Calculated properties

GeS2 (#137), under biaxial strain of -3% in the (001) plane; GW (G0W0@PBE); computed lowest direct band-gap energy E_dir: 2.716 eV
Eu2CdB2O6 (#12); PBE+U; max. atomic spin moment ms: 6.740 Bohr magnetons
Sr2PbGeO6 (#123); MACE-MPA-0 (machine-learned potential); ΔEf: -2.02 eV atom⁻¹
CrMn3Ge4 (R3), -3.6% uniaxial strain along [0001], other dimensions held; GGA-PBEsol; total magnetic moment per atom: 0.75 Bohr magnetons per atom
PbGe4Se3Te2 (#160); PET-OMAD-S (machine-learned potential); bulk modulus B0: 39 GPa
B2 PdMn (#221); LDA (VWN) (remark: not the ground state); total magnetic moment per atom: 2.23 Bohr magnetons per atom
In2NP (#160); SCAN; density of states within about 0.2 eV of the Fermi energy: 0.102 states/eV per atom
InGa2Sb3 (#119), under biaxial strain of -1.2% in the (100) plane; r²SCAN; energy relative to the unstrained structure: 3.120 meV/atom; average of the two in-plane principal stresses (tension taken as positive): -1.302 GPa
rock-salt InAs (Fm-3m); PBE+D3(BJ); ΔEf: -0.06 eV atom⁻¹; vs experiment: InAs (F-43m): formation enthalpy = -0.304 eV/atom (298 K)
In4PSb3 (Pmm2); GGA-PBEsol; cell volume per atom: 31.8 Å^3/atom
CdMg5Te6 (#5); HSE06@PBE; computed lowest direct band-gap energy E_dir: 1.822 eV
CsRbCa2I6 (#123); GGA-PBEsol; ΔEf: -1.76 eV atom⁻¹
Mn2V3O8 (#186); PBE+U; ΔEf: -2.34 eV atom⁻¹
SiO2 (#139), under biaxial strain of +1.5% in the (001) plane; GGA-PBE (remark: doubtful); hole effective mass (harmonic mean over directions): 1.616 m_e
2H-SiC, uniaxial strain ε = -1.5% along [11-20]; GFN1-xTB (tight binding); energy relative to the unstrained structure: 2.850 meV/atom; tension-positive uniaxial stress: -5.384 GPa
Hf3V2N5 (#71); GGA-PBE; ΔEf: -1.40 eV atom⁻¹
InGa2AlS6 (#146); WC; hole effective mass (harmonic mean over directions): 0.599 m_e
NbW2MoSi8 (#65), under biaxial strain of -1.5% in the (100) plane; GGA-PBEsol; cell volume per atom: 13.3 Å^3/atom
ZrTiSi2 (#11); r²SCAN; density of states within about 0.2 eV of the Fermi energy: 0.266 states/eV per atom
Sr2HfTiO6 (#87), uniaxial strain ε = -1% along [110]; MACE-MPA-0 (machine-learned potential); energy relative to the unstrained structure: 1.011 meV/atom; tension-positive uniaxial stress: -2.496 GPa
HfZrSe4 (#115); GGA-PBEsol (remark: without LO-TO splitting); highest Γ-point phonon frequency: 231 cm⁻¹
HfMoO5 (#6), under biaxial strain of +1.5% in the (001) plane; GGA-PBEsol; unit-cell parameter a: 3.970 angstrom; unit cell dimension b: 3.819 angstrom; c-axis length: 6.433 angstrom; density: 6.115 g/cm^3; ⟨dNN⟩: 1.882 angstrom; smallest first-neighbour distance of oxygen: 1.769 angstrom
NiCu3As2 (#115); MACE-MPA-0 (machine-learned potential); elastic tensor component C44: 8.23 GPa
TiCoNiSi6 (#156), pressure: 7.5 GPa; LDA; density of states within about 0.2 eV of the Fermi energy: 0.252 states/eV per atom